Computed values

crystal; case; theory; remark; result
chlorine on the Ni sublattice at the Σ3 (111)[11̄0] symmetric tilt grain boundary in NiAl with the CsCl structure; solute coverage 3.52 atoms/nm²; r2SCAN; the solute changed the boundary's structure; "shortest Cl-Ni distance 2.19 Å; shortest Cl-Al distance 2.40 Å; Bader charge of the Cl solute -0.91 e; expansion normal to the boundary, relative to the clean one 0.60 Å"
Cl replacing Si at a (101) twin boundary in NiSi (MnP-type); solute coverage 1.98 atoms/nm²; r2SCAN; "a lower structure may exist; the solute changed the boundary's structure"; "shortest Cl-Ni distance 2.24 Å; Bader charge of the Cl solute -0.57 e; expansion normal to the boundary, relative to the clean one 0.12 Å"